Simulation summary

| Formula | System | Method | Remark | BDE(0 K) [eV] |
|---|---|---|---|---|
| gas-phase dissociation GeH2(py) → GeH2 + pyridine | py: pyridine | ωB97M-V//ωB97X-D3(BJ) | not checked against measurements | 1.02 |
| gas-phase dissociation SiMe2(NH2)2 → SiMe(NH2)2 + CH3 | - | CCSD(T)//ωB97X-D3(BJ) | not checked against measurements | 3.97 |
| gas-phase dissociation Cu(OMe) → Cu + OCH3 | - | PBE0-D3(BJ)//ωB97X-D3(BJ) | not checked against measurements | 2.23 |
| unimolecular decomposition of WO2Br2(g) to WOBr2(g) and O(g) | - | B2GP-PLYP-D3(BJ)//ωB97X-D3(BJ) | not checked against measurements; a ground state's spin is unsure | 7.31 |
| gas-phase dissociation Hf(SiMe3)(OMe)3 → Hf(OMe)3 + SiMe3 | - | ωB97M-V//ωB97X-D3(BJ) | not checked against measurements | 2.88 |
| gas-phase dissociation Zr(OMe)2 → Zr(OMe) + OCH3 | - | CCSD(T)//ωB97X-D3(BJ) | not checked against measurements; a ground state's spin is unsure | 4.92 |
| the gas-phase dissociation PbH4 → PbH3 + H | - | ωB97M-V//ωB97X-D3(BJ) | not checked against measurements | 2.86 |
| the gas-phase dissociation TiO(OH) → Ti(OH) + O | - | ωB97M-V//ωB97X-D3(BJ) | not checked against measurements; a ground state's spin is unsure | 6.82 |